First-principles data

## cubic AlNi$_{3}$ in Pm-3m, No. 221, He at a vacancy trap on the Ni sublattice, He next to 4 Al and 8 Ni
DFT-r2SCAN results
remark: run without spin, though r2SCAN would give the crystal moments
shortest He-Al distance: 2.50 Å
shortest He-Ni distance: 2.53 Å
distance of He from the nearest ideal Ni site (a vacated one): 0.00 Å